With r2SCAN+rVV10, we obtain for the band of the N-C stretch of CH3 bonded to N (mixed with the N-C stretch of CH2 bonded to C and N; rock of CH3 bonded to C; the highest in wavenumber of 3 such; one mode per cell) at the reacting site after the step Hf(NEtMe)4 → Hf(NEtMe)3* + NEtMe* on bare Ge(100), with buckled dimers (p(2×2)) (1.3 nm² cell) (remark: the product may have lower forms) a harmonic wavenumber of 1207 cm-1. Calculations on the Sb-B pair (Sb(Si)–B(Ge)) in zinc-blende Si₀.₅Ge₀.₅ [F-43m, cubic] (an ordered alloy, charge 0, C3v symmetry, local vibrational mode: the highest of 3, 2-fold degenerate) with PBEsol at r2SCAN's lattice yield a harmonic wavenumber (64-site cell, one k-point) of 634 cm-1. With rev-vdW-DF2, we obtain for the band of the skeletal bend at C bonded to O, two Ru and W (mixed with the skeletal bend at C bonded to O and W; skeletal bend at W bonded to five C and four Ru; the highest in wavenumber of 3 such; one mode per cell) at the reacting site before the step W(CO)5* → W(CO)4* + CO* (earlier: W(CO)6 dissociates at its bond to CO) on bare (0001)-oriented Ru (simulation cell of 1.0 nm²) (remark: such values missed their lab check in r2SCAN+rVV10) a harmonic wavenumber of 507 cm-1. Calculations on the Sr-C pair (Sr(Zr)–C(O)) in baddeleyite (zirconium oxide) (charge +2, at a 3-fold site of O, C1 symmetry, local vibrational mode: the highest of 3) with HSE06 at r2SCAN's lattice (remark: its lab check passed, but had no case like this; the structure may be metastable in r2SCAN) yield a harmonic wavenumber of 1360 cm-1. Calculations on the band of the antisymmetric deformation of SiH3 bonded to O (mixed with the O-Si stretch of SiH3 bonded to O; 2 modes per cell) at the reacting site after the step O-H* + SiH3(NSi2H6) → O-SiH3* + disilazane on hydroxylated α-Al2O3(0001), with 15.3 bridging OH per nm² (1.4 nm² cell) with r2SCAN+rVV10 (remark: such values missed their lab check in r2SCAN+rVV10; the product may have lower forms) yield a harmonic wavenumber (intensity-weighted mean) of 957 cm-1 and a harmonic wavenumber with D in place of H of 694 cm-1. Calculations on the band of the Si-O stretch of OH bonded to Si (mixed with the motion of the slab's own bonds; the lower in wavenumber of 2 such; 2 modes per cell) at the reacting site before the step O-HfCl3* + O → O-HfOCl2* + Cl (earlier: HfCl4 binds at O-H and loses Cl as HCl) on α-cristobalite SiO₂(101) surface with 4.9 single silanol groups per nm² (simulation cell of 1.6 nm²) with PBEsol (remark: such values missed their lab check in r2SCAN+rVV10) yield a harmonic wavenumber (intensity-weighted mean) of 903 cm-1. Calculations on the vacancy-Si pair (Va(Ga)–Si(Ga)) in wurtzite gallium(III) nitride (charge 0, C1 symmetry, local vibrational mode: the highest of 7, mainly a stretch of N-Si) with RPBE at r2SCAN's lattice (remark: the ground state's spin is unsure) yield a harmonic wavenumber of 914 cm-1. With rev-vdW-DF2, we obtain for the band of the bend of OH bonded to Ga and In (the higher in wavenumber of 2 such; one mode per cell) at the reacting site before the step O-H* + HfCl4 → O-HfCl3* + HCl on amorphous InGaZnO₄ surface model (OH coverage = 6.9 nm⁻²) (simulation cell of 1.2 nm²) (remark: such values missed their lab check in r2SCAN+rVV10; one small patch, and a learned potential made the glass) a harmonic wavenumber of 1042 cm-1. With r2SCAN+rVV10, we obtain for the band of the antisymmetric deformation of CH3 bonded to Si (mixed with the antisymmetric deformation of CH3 bonded to Al; 4 modes per cell) at the reacting site after the step SiMe3* → SiMe2* + Me* (earlier: SiMe3(NMe2) dissociates at its bond to NMe2) on bare (111)-oriented Al (simulation cell of 1.1 nm²) (remark: such values missed their lab check in r2SCAN+rVV10; the product may have lower forms) a harmonic wavenumber (intensity-weighted mean) of 1437 cm-1 and a harmonic wavenumber with D in place of H of 1038 cm-1. With rev-vdW-DF2, we obtain for the band of the antisymmetric Si-Cl stretch of Cl bonded to Si (one mode per cell) at the reacting site after the step N-H* + SiHCl3 → N-SiHCl2* + HCl on β-Si₃N₄(0001) surface terminated with 6.0 NH₂ and 6.0 NH per nm² (simulation cell of 1.5 nm²) (remark: such values missed their lab check in r2SCAN+rVV10; the product may have lower forms; less sure, as it couples to atoms that were held) a harmonic wavenumber of 529 cm-1. With HSE06 at r2SCAN's lattice, we obtain for H at an interstitial site in CaF₂ (calcium fluoride) [Fm-3m, cubic] (charge -1, Oh symmetry, local vibrational mode: the only one, 3-fold degenerate) a harmonic wavenumber of 969 cm-1. Calculations on B on Si's site in Si2N2O [Cmc21] (charge +1, C1 symmetry, local vibrational mode: the 3rd highest of 3, in a phonon gap) with PBEsol at r2SCAN's lattice (remark: its lab check passed, but had no case like this) yield a harmonic wavenumber of 828 cm-1. With r2SCAN+rVV10, we obtain for the band of the bend of CH bonded to two C and Ir (mixed with the C-C stretch of CH bonded to two C and Ir; the 4th highest in wavenumber of 6 such; one mode per cell) at the reacting site after the step RuCp2 → Ru(C5H5)* + C5H5* on Ir(111), with a quarter layer of O in fcc hollows (2×2) (1.0 nm² cell) (remark: such values missed their lab check in r2SCAN+rVV10; the product may have lower forms) a harmonic wavenumber of 1082 cm-1. With RPBE, we obtain for the vacancy-O pair (Va(W)–O(Se)) in 2H-tungsten diselenide [P6₃/mmc, hexagonal] (2H polytype, at the measured lattice, charge -3, Cs symmetry, local vibrational mode: the 2nd highest of 4, an asymmetric W-O-W stretch) a harmonic wavenumber of 455 cm-1. With r2SCAN+rVV10, we obtain for the band of the bend of OH bonded to two Hf (the highest in wavenumber of 4 such; 2 modes per cell) at the reacting site after the step (O)2HfCl2* + H2O → (O)2HfCl(OH)* + HCl (earlier: HfCl4 binds at O-H and loses Cl as HCl, then the grafted group loses Cl as HCl to another O-H) on hydroxylated monoclinic HfO2(-111), with 2.3 terminal OH and 2.3 bridging OH per nm² (1.3 nm² cell) (remark: such values missed their lab check in r2SCAN+rVV10; the product may have lower forms) a harmonic wavenumber (intensity-weighted mean) of 1076 cm-1 and a harmonic wavenumber with D in place of H of 780 cm-1. Calculations on the band of the symmetric Ga-C stretch of CH3 bonded to Ga (one mode per cell) at the reacting site after the step Ga(CH3)3(g) → Ga(CH3)2* + CH3* (at two bonded surface atoms (bare Si and bare Si)) on otherwise hydrogen-terminated Si(110) surface (simulation cell of 1.3 nm²) with rev-vdW-DF2 (remark: the product may have lower forms) yield a harmonic wavenumber of 513 cm-1. With r2SCAN, we obtain for the Sc-B pair (Sc(Al)–B(Al)) in wurtzite aluminum nitride [P6₃mc, hexagonal] (charge +1, Cs symmetry, local vibrational mode: the highest of 2, mainly a stretch of N-B) a harmonic wavenumber of 1038 cm-1, a harmonic wavenumber (¹⁰B in place of ¹¹B at the defect's B) of 1070 cm-1 and a harmonic wavenumber (¹⁵N in place of ¹⁴N at an N 1.48 Å from the defect's B) of 1029 cm-1. Calculations on Be on Ga's site next to C on O's site in beta-Ga2O3 [C2/m] (charge +1, at a 4-fold site of Ga, 4-fold site of Ga and a 3-fold site of O, C1 symmetry, local vibrational mode: the 3rd highest of 3, shared by the defect's Be and C) with PBEsol at r2SCAN's lattice (remark: its lab check passed, but had no case like this) yield a harmonic wavenumber of 995 cm-1. Calculations on Na on Zn's site next to S on O's site in wurtzite ZnO [P63mc] (charge +1, C1 symmetry, local vibrational mode: the 3rd highest of 3 found about its light atoms, an asymmetric Zn-S-Na stretch, in a phonon gap) with r2SCAN (remark: its lab check passed, but had no case like this) yield a harmonic wavenumber of 298 cm-1. With PBEsol, we obtain for the band of the symmetric N-H stretch of NH2 bonded to two Mo (one mode per cell) at the reacting site before the step NH2* → NH* + H* (earlier: NH2 is adsorbed alone) on bare (110)-oriented Mo (simulation cell of 1.1 nm²) (remark: such values missed their lab check in r2SCAN+rVV10) a harmonic wavenumber of 3323 cm-1. With RPBE at r2SCAN's lattice, we obtain for H at an interstitial site in rhombohedral lanthanum aluminum oxide (charge -1, Ci symmetry, local vibrational mode: the highest of 3) a harmonic wavenumber (80-site cell, one k-point) of 2047 cm-1. With PBEsol at r2SCAN's lattice, we obtain for the H-As pair (Hᵢ–As(Ga)) in zinc-blende gallium(III) arsenide [F-43m, cubic] (charge +1, C3v symmetry, local vibrational mode: the 2nd highest of 2, a bend or wag of H across its bond to As, 2-fold degenerate) a harmonic wavenumber (64-site cell, one k-point) of 666 cm-1.